O8 P2 Rb2 V1 [P2₁2₁2₁], (011) facet, top layer O (out of 3 O), then 2 O (out of 3 O) and RbO / r2SCAN+U / moment within spheres of topmost atoms (V): 0.71 μB
dittmarite-type KNiPO₄·H₂O, (010) facet, top layer K, then O / r2SCAN+U / moment within spheres of topmost atoms (Ni): 1.71 μB
K2 Mn1 S2 [Ibam], (130) facet, top layer K, then half a plane of S and KS / r2SCAN+rVV10 / moment within spheres of topmost atoms (Mn): 4.00 μB
Gd6 Ir1 O12 [R3̄], (0001) facet, top layer 3 O, then 3 O and 3 Gd / r2SCAN / moment within spheres of topmost atoms (Gd): 6.82 μB / moment within spheres of topmost atoms (Ir): 1.13 μB
La3VO5(OH)3 [P21/m], (121) surface, ending in H (out of VO2H) over O (out of O2H), OH (out of O2H), 4 O, VO2 (out of VO2H) and 3 La / r2SCAN+U / moment within spheres of topmost atoms (V): 0.69 μB
Co2TaAl [Fm-3m], (100) surface, ending in half a plane of Co over TaAl / r2SCAN / moment within spheres of topmost atoms (Co): 0.98 μB
Ba2 O9 V3 [P2₁], (101̄) facet, top layer O (out of BaO), then Ba (out of BaO) and O / r2SCAN / moment within spheres of topmost atoms (V): 0.00 μB
As2 Cs4 Mn1 S8 [P1̄], (001) facet, top layer Cs, then 2 S / r2SCAN+rVV10 / moment within spheres of topmost atoms (Mn): 4.39 μB